DFT results

Within LDA, HgMg3S2Te2 (space group P3m1, #156) is found to have a volume of 27.2 Å3/atom. Cd4Zn2Se5Te (space group P3m1) was studied in GGA-PBEsol, where its volume equals 27.1 Å3/atom.